DFT results

| Crystal | Symmetry | System | Theory | Remark | Result |
|---|---|---|---|---|---|
| α-cristobalite SiO2(101) with a single-silanol density of 4.9 nm⁻² | - | band of the C-H stretch of CH bonded to two C and Hf (5 modes per cell) at the reacting site after the step O-Hf(C5H5)(NMe2)2* → O-HfH(C5H5)(NMe2)* + MeN=CH2 (earlier: HfCp(NMe2)3 binds at O-H and loses NMe2 as HNMe2), cell covering 1.6 square nanometres | rev-vdW-DF2 | such values missed their lab check in r2SCAN+rVV10; the product may have lower forms | intensity-weighted band centre (harmonic) 3154 cm⁻¹ |
| wurtzite gallium mononitride | P6_3mc | In dopant on a Ga site next to the H interstitial, charge +1, Cs symmetry, local vibrational mode: the 6th highest of 6, mostly of atoms other than the defect's H, in a phonon gap | r2SCAN | its lab check passed, but had no case like this | harmonic vibrational wavenumber 439 cm⁻¹; harmonic wavenumber with deuterium substituted for the hydrogen atom of the defect 427 cm⁻¹; harmonic frequency ω with nitrogen-15 substituted for one nitrogen-14 atom at a distance of 1.03 Å from the defect's hydrogen 427 cm⁻¹ |
| (0001)-oriented β-Si3N4 with 6.0 NH2 and 6.0 NH surface species per nm² | - | band of the skeletal bend at C bonded to Mo and O (mixed with the skeletal bend at Mo bonded to five C and N; the higher in wavenumber of 2 such; 2 modes per cell) at the reacting site after the step Mo(CO)6 → Mo(CO)5* + CO, cell covering 1.5 square nanometres | PBEsol | such values missed their lab check in r2SCAN+rVV10; the product may have lower forms | intensity-weighted band centre (harmonic) 536 cm⁻¹ |
| gaseous PH2F | - | name: fluorophosphine | ωB97X-D3(BJ) | - | harmonic vibrational frequency of mode 1 of 6 (ascending order) 828 cm⁻¹; harmonic vibrational frequency of mode 2 of 6 (ascending order) 935 cm⁻¹; harmonic vibrational frequency of mode 3 of 6 (ascending order) 988 cm⁻¹; harmonic vibrational frequency of mode 4 of 6 (ascending order) 1144 cm⁻¹; harmonic vibrational frequency of mode 5 of 6 (ascending order) 2410 cm⁻¹; harmonic vibrational frequency of mode 6 of 6 (ascending order) 2416 cm⁻¹ |
| H/Si(001)-(2×1) (fully covered apart from the reacting sites) | - | band of the scissor of SiH2 bonded to Cl and Si (one mode per cell) at the reacting site after the step SiH2Cl2(g) → SiH2Cl* + Cl* (at the two atoms of one dimer (bare Si and bare Si)), cell covering 2.4 square nanometres | r2SCAN+rVV10 | the product may have lower forms | ω_harm 927 cm⁻¹; harmonic freq. (deuterated, H → D) 671 cm⁻¹ |
| zircon-type hafnium(IV) silicate | - | vacant O site next to the H interstitial, charge -3, C1 symmetry, local vibrational mode: the 2nd highest of 2 | r2SCAN | - | harmonic vibrational wavenumber 1306 cm⁻¹ |
| hydroxylated monoclinic HfO2(001), with 7.6 bridging OH per nm² | - | band of the skeletal bend at Hf bonded to three Cl and three O (mixed with the bend of OH bonded to three Hf; antisymmetric Hf-O stretch of O bonded to three Hf; one mode per cell) at the reacting site after the step O-H* + HfCl4 → O-HfCl3* + HCl, 1.1 nm² cell | rev-vdW-DF2 | such values missed their lab check in r2SCAN+rVV10; the product may have lower forms; less sure, as it couples to atoms that were held | ω_harm 545 cm⁻¹ |
| diamond (carbon) | - | lattice vacancy next to the H interstitial, charge -1, C3v symmetry, local vibrational mode: the 2nd highest of 2, a bend or wag of H across its bond to C, 2-fold degenerate | RPBE at r2SCAN's lattice | - | harmonic vibrational wavenumber 1359 cm⁻¹ |
| 2H-tungsten(IV) sulfide | P6_3/mmc | vacant S site next to the H interstitial, 2H polytype, at the measured lattice, charge +1, C3v symmetry, local vibrational mode: the highest of 2 | PBEsol | - | harmonic vibrational wavenumber 1070 cm⁻¹ |
| fluorinated bixbyite In2O3(111), with 10.1 F per nm² | - | band of the In-F stretch of F bonded to In (one mode per cell), cell covering 1.8 square nanometres | r2SCAN+rVV10 | such values missed their lab check in r2SCAN+rVV10; one of several forms of this termination; noisy force constants | ω_harm 564 cm⁻¹ |
| wurtzite AlN | P63mc | Ga on Al's site next to interstitial H, charge +1, Cs symmetry, local vibrational mode: the only one, mainly a stretch of N-H | PBEsol at r2SCAN's lattice | the structure may be metastable in r2SCAN | harmonic vibrational wavenumber 3474 cm⁻¹ |
| beta-Ga2O3 | C2/m | Li on Ga's site next to interstitial H, charge +1, at a 4-fold site of Ga, Cs symmetry, local vibrational mode: the highest of 2 found about its light atoms, mainly a stretch of O-H | PBEsol at r2SCAN's lattice | further local modes may be missing | harmonic vibrational wavenumber 3490 cm⁻¹ |
| 4H-SiC(0001), with one H on each top Si atom | - | band of the Si-H stretch of SiH bonded to three C (12 modes per cell), 1.0 nm² cell | r2SCAN+rVV10 | - | intensity-weighted band centre (harmonic) 2204 cm⁻¹; anharmonic frequency (Morse estimate) 2128 cm⁻¹; harmonic freq. (deuterated, H → D) 1588 cm⁻¹ |
| otherwise hydrogen-terminated Ge(110) surface | - | band of the bend of SH bonded to Ge (one mode per cell) at the reacting site after the step H2S(g) → SH* + H* (at two bonded surface atoms (bare Ge and bare Ge)), cell covering 1.4 square nanometres | rev-vdW-DF2 | the product may have lower forms | ω_harm 679 cm⁻¹ |
| gaseous SnHBr⁻ | - | doublet, anion of: bromohydridotin | ωB97X-D3(BJ) | - | harmonic vibrational frequency of mode 1 of 3 (ascending order) 189 cm⁻¹; harmonic vibrational frequency of mode 2 of 3 (ascending order) 538 cm⁻¹; harmonic vibrational frequency of mode 3 of 3 (ascending order) 1620 cm⁻¹ |
| zinc blende ZnSe | F-43m | vacant Se site next to the H interstitial, charge +1, C2v symmetry, local vibrational mode: the 2nd highest of 3, a bend or wag of H across its bonds to Zn and Zn | PBEsol at r2SCAN's lattice | - | harmonic wavenumber for a supercell of 64 lattice sites with single-k-point sampling 742 cm⁻¹ |